First-principles data

V₂Si (I4/mmm, No. 139)
functional: PET-OMat-S (machine-learned potential)
shear modulus (Hill average): 81.35 GPa
Young's modulus (Hill average): 213.2 GPa
elastic constant C11: 254.3 GPa
elastic constant C12: 161.6 GPa
elastic constant C13: 126.8 GPa
elastic constant C33: 355.4 GPa

BaLaFeSnO₆ (Pc, No. 7)
functional: r²SCAN
remark: not the ground state
shear modulus (Hill average): 76.04 GPa
Young's modulus (Hill average): 197.1 GPa
largest spin moment on one atom: 4.043 μB
Poisson's ratio (Hill average): 0.296
longitudinal speed of sound in a polycrystal: 6.184 km/s
transverse speed of sound in a polycrystal: 3.329 km/s